First-principles data

PbEuO$_{2}$H$_{2}$Br$_{2}$ (space group Cm) was studied in r²SCAN, where its b-axis hole mass m$_{h}$,b equals 44 mₑ.
Within r²SCAN, MoSr$_{3}$O$_{6}$ (space group P2$_{1}$/c) is found to have an effective hole mass along a direction tilted 15° from the normal to the a–b plane of 4.3 mₑ, a b-axis hole mass m$_{h}$,b of 4.4 mₑ and a m* of holes at 15° from the a-axis of 9.1 mₑ.
BiNaS$_{2}$ (space group R$\bar{3}$m) was studied in r²SCAN, where its hole eff. mass (ab plane) equals 0.97 mₑ and its hole mass parallel to the c-axis equals 2.0 mₑ.
MgGeS$_{3}$O$_{12}$ (space group R3c) was studied in r²SCAN, where its hole eff. mass (ab plane) equals 16 mₑ and its hole mass parallel to the c-axis equals 5.4 mₑ.
CrCo$_{2}$NaF$_{8}$ (space group Cmmm) was studied in r²SCAN+U, where its hole effective mass along a equals 7.1 mₑ and its b-axis hole mass m$_{h}$,b equals 35 mₑ.
Within r²SCAN+rVV10, YCaCsCl$_{6}$ (space group P312) is found to have a hole eff. mass (ab plane) of 8.3 mₑ and a hole mass parallel to the c-axis of 8.7 mₑ.
C$_{10}$H$_{11}$Cl$_{2}$N$_{3}$Pd (space group P$\bar{1}$) was studied in r²SCAN+rVV10, where its effective mass of holes at 19° to the c-axis equals 4.2 mₑ and its hole mass 21° off the bc-plane normal equals 5.3 mₑ.
Within r²SCAN+rVV10, AmS$_{2}$Cl$_{2}$ (space group C2/m) is found to have an effective mass of holes in the [101] direction of 0.95 mₑ, an effective mass of holes in the [10$\bar{1}$] direction of 12 mₑ and a b-axis hole mass m$_{h}$,b of 15 mₑ.
Within r²SCAN+rVV10, ZnCsO (space group Immm) is found to have a hole effective mass along a of 0.40 mₑ and a b-axis hole mass m$_{h}$,b of 2.8 mₑ.
Within r²SCAN+rVV10, TlCsSe$_{4}$ (space group Cm) is found to have a b-axis hole mass m$_{h}$,b of 0.73 mₑ, an effective mass of holes at 18° to the c-axis of 1.2 mₑ and a hole mass 18° off the bc-plane normal of 2.4 mₑ.
Within r²SCAN, Mo$_{2}$O$_{11}$P$_{2}$ (space group P2$_{1}$/m) is found to have a b-axis hole mass m$_{h}$,b of 1.5 mₑ, an effective mass of holes in a direction inclined at 2° to [101] of 6.6 mₑ and an effective mass of holes in a direction inclined at 13° to [10$\bar{1}$] of 36 mₑ.
Within r²SCAN+rVV10, Pa$_{2}$Tl$_{2}$Se$_{5}$ (space group Cmce) is found to have a hole mass parallel to the c-axis of 8.8 mₑ, a b-axis hole mass m$_{h}$,b of 19 mₑ and a hole effective mass along a of 40 mₑ.
C12H6N2O4Pb (space group Pmn21) was studied in r²SCAN+rVV10, where its hole effective mass along a equals 1.5 mₑ, its hole mass parallel to the c-axis equals 2.7 mₑ and its b-axis hole mass m$_{h}$,b equals 3.0 mₑ.
Within r²SCAN+rVV10, GaInTl$_{2}$Br$_{6}$ (space group R$\bar{3}$) is found to have a hole eff. mass (ab plane) of 0.96 mₑ and a hole mass parallel to the c-axis of 1.3 mₑ.
C$_{14}$H$_{11}$NO$_{4}$S (space group P$\bar{1}$) was studied in r²SCAN+rVV10, where its hole effective mass along a equals 6.6 mₑ.
α-Bi$_{2}$Mg$_{3}$ was studied in r²SCAN+rVV10, where its hole eff. mass (ab plane) equals 1.1 mₑ and its hole mass parallel to the c-axis equals 0.078 mₑ.
C$_{4}$S$_{3}$Cl$_{4}$ (space group P$\bar{1}$) was studied in r²SCAN+rVV10, where its hole effective mass m$_{h}$* at 4° from the b* axis equals 3.6 mₑ, its effective mass of holes in a direction inclined at 18° to [101] equals 5.6 mₑ and its m* of holes at 16° from the a-axis equals 19 mₑ.
Y$_{2}$ErHoN$_{4}$ (space group P2/m) was studied in r²SCAN, where its b-axis hole mass m$_{h}$,b equals 0.50 mₑ and its hole effective mass perpendicular to that direction equals 0.52 mₑ.
Within r²SCAN+U, Mg8V5O16 (space group P1) is found to have an effective mass of holes in the [1$\bar{1}$0] direction of 40 mₑ.
C$_{8}$H$_{10}$N$_{2}$OS (space group P$\bar{1}$) was studied in r²SCAN+rVV10, where its hole mass parallel to the c-axis equals 2.3 mₑ, its hole effective mass perpendicular to the bc plane equals 4.1 mₑ and its hole mass m$_{h}$ along the reciprocal axis b* equals 42 mₑ.
alpha-FeSO$_{4}$ was studied in r²SCAN+U, where its hole mass parallel to the c-axis equals 3.5 mₑ.
Na$_{2}$K$_{3}$CsSb$_{2}$ (space group P3m1) was studied in r²SCAN+rVV10, where its hole eff. mass (ab plane) equals 2.1 mₑ and its hole mass parallel to the c-axis equals 5.2 mₑ.
Within r²SCAN, Al$_{2}$Sr$_{3}$N$_{4}$ (space group Pnna) is found to have a hole mass parallel to the c-axis of 2.3 mₑ, a hole effective mass along a of 4.9 mₑ and a b-axis hole mass m$_{h}$,b of 7.9 mₑ.
KC2O2N5 (space group P-1) was studied in r²SCAN, where its m* of holes at 4° from the a-axis equals 9.5 mₑ.
Sr2OIBr (space group C2/m) was studied in r²SCAN+rVV10, where its b-axis hole mass m$_{h}$,b equals 2.2 mₑ and its hole mass parallel to the c-axis equals 9.2 mₑ.
Within r²SCAN, RaLaEuZnO5 (space group Fmmm) is found to have a hole effective mass along a of 0.79 mₑ, a hole mass parallel to the c-axis of 2.3 mₑ and a b-axis hole mass m$_{h}$,b of 2.6 mₑ.
Within r²SCAN+rVV10, SrTe$_{2}$ (space group Pnma) is found to have a b-axis hole mass m$_{h}$,b of 0.22 mₑ, a hole effective mass along a of 0.95 mₑ and a hole mass parallel to the c-axis of 1.1 mₑ.
Bi$_{2}$RhCoHf$_{2}$ (space group Pm) was studied in r²SCAN, where its b-axis hole mass m$_{h}$,b equals 0.38 mₑ, its m* of holes at 4° from the a-axis equals 0.52 mₑ and its effective hole mass along a direction tilted 4° from the normal to the a–b plane equals 2.4 mₑ.
Within r²SCAN, β-K2SO4-type Cs$_{2}$SeO$_{4}$ is found to have a hole effective mass along a of 6.1 mₑ and a b-axis hole mass m$_{h}$,b of 19 mₑ.
Within r²SCAN+U, Ce$_{2}$RbCl$_{6}$ (space group C2/c) is found to have an effective mass of holes at 2° to the c-axis of 16 mₑ and a b-axis hole mass m$_{h}$,b of 28 mₑ.
Within r²SCAN+U, WFeSr$_{2}$O$_{6}$ (space group P$\bar{1}$) is found to have an effective mass of holes in a direction inclined at 3° to [1$\bar{1}$$\bar{1}$] of 16 mₑ and a m* of holes at 2° from the a-axis of 25 mₑ.
Within r²SCAN+U, CsNiPdF6 (space group C2) is found to have a hole effective mass along a of 7.4 mₑ.